[HSE] Zr2TiN(100) surface (Immm), 6.6 Å thick (remark: doubtful: it includes the strain energy of another functional's geometry): γ_surf = 2.43 J m-2